crystal  space group  system  theory  remark  transverse orbital magnetoresistance Δρ/ρ (averaged over three axes, with field times mean free path at 100 T nm) [%]  transverse orbital magnetoresistance Δρ/ρ (averaged over three axes, with field times mean free path at 1000 T nm) [%]  longitudinal orbital magnetoresistance Δρ/ρ (averaged over three axes, with field times mean free path at 100 T nm) [%]  longitudinal orbital magnetoresistance Δρ/ρ (averaged over three axes, with field times mean free path at 1000 T nm) [%]
PbPdY  P-62m, no. 189  r2SCAN structure  LAK + Boltzmann transport with a constant mean free path  not checked against measurements  1.4  44  0.54  16